Simulation summary

gaseous SnF4(OH2)⁺, doublet, in loosely held pieces, cation of: aquatetrafluorotin / ωB97X-D3(BJ) (remark: DFT may falsely share the charge between the ion's pieces) / shortest Sn-F distance: 1.858 Å / Sn-O distance: 4.204 Å